As measured, unstrained AlN (P63mc) has a band gap of 6.02 eV. At the GGA-PBE level, 2H-AlN (+0.75% uniaxial strain parallel to [112̄0]) shows a calculated energy band gap of 3.94 eV.